First-principles data

At the r²SCAN level, η-carbide-type Ir₂Ti₄O shows a total spin magnetic moment with spin-orbit coupling of 0.54 μB per formula unit.

According to r2SCAN shifted to the HSE06 gap, Cu₂YLaO₂Te₂ (space group P4mm) has a refractive index for 589 nm light polarised normal to the c axis of 3.03 and an index of refraction along c at a wavelength of 589 nm of 2.93.

According to r²SCAN, KSF₅ (space group Cc) has a formation energy from the elements of -2.12 eV per atom.

At the r2SCAN+rVV10 level, Au₃As₂F₁₈ (space group P2₁/c) shows a net spin moment of 0.00 μB per atom.